When rutile SnO2 (-1% biaxial strain in the (001) plane) is calculated with PBEsol, the strain perpendicular to the (001) plane is 0.741 %.